Calculated properties

Formula; System; Method; Remark; Result
Si-N bond-breaking step in wet etching of hydrogen-rich nitride or polysilazane by water alone (cluster model SiH(NH2)2-NHSiH3); model with 3 extra explicit waters, reacting associatively in pure water; ωB97M-V/C-PCM//B3LYP-D4; this method missed its lab check; "ΔG(separated reactants → reactant complex) at 25 °C 22.6 kJ/mol; first transition-state free energy referenced to the reactants at infinite separation (silicon–oxygen bond formation, 25 °C) 78.2 kJ/mol; ΔG for forming the first intermediate, an adduct, from the separate reactants at 25 °C -7.6 kJ/mol; Gibbs energy ΔG of transition state 2 (transfer of hydrogen) relative to the infinitely separated reactants at 25 °C 31.7 kJ/mol; G_rel of intermediate 2 (adduct, 25 °C, reference: reactants at infinite separation) 29.2 kJ/mol; relative Gibbs energy of intermediate 3 (adduct, 25 °C, separated reactants = 0) 22.5 kJ/mol"
the gas-phase reaction GaF3(OMe2) → GaF3 + Me2O; -; CCSD(T)//PBE0-D3(BJ); -; BDE at 298 K 130.5 kJ/mol